Crystal; System; Theory; Remark; ΔG‡(TS2) with respect to the separated reactants for P–Br bond formation at 25 °C [kJ/mol]
oxidation of the In–P bond in the InP cluster model In(OH)₂(H₂O)-PH₂ by Br₂ in aqueous solution; 3 more waters included explicitly, 1 mol dm⁻³ etchant, oxidation proceeds stepwise; r2SCAN-D4/SMD//B3LYP-D4; "this method missed its lab check; no saddle was found, so a constrained structure stands in for it; in ωB97M-V/SMD it lies below a neighboring minimum, so is no barrier from that side; includes the metal's uptake of water; the metal may hold too few waters"; -170.3